Computed values

bare Ni(111) surface, ordered monolayer of the sulfonic acid C8H18O3S (R-SO3H → RSO3* + ½ H2, R = octyl), 3.85 molecules/nm², 1 per cell
functional: rev-vdW-DF2
remark: this kind of calculation missed its lab check
monolayer thickness (from the uncoated surface's top atom to the molecules', not counting H): 9.6 Å